First-principles data

| Compound | System | Method | Remark | Gallium-71 quadrupolar coupling C_Q [MHz] | Electric field gradient asymmetry parameter |
|---|---|---|---|---|---|
| amorphous InGaZnO4 of low density (5.53 g/cm³) | Ga atom (neighbours O at 1.82, 1.83 and 1.85 Å; H at 1.63 Å; nearest metal Zn at 3.10 Å; 1.63 Å from the defect) at an O vacancy holding one H (charge +1; as H on metal; the missing O was bonded to 1 Ga and 2 Zn; nearest metals Zn at 2.1 Å, Ga at 2.2 Å, Zn at 2.5 Å, Zn at 3.3 Å and Ga at 3.8 Å) | LAK on r2SCAN geometries | such values missed their lab check; a learned potential made the glass; includes a lasting rearrangement of the glass | 9.0 | 0.76 |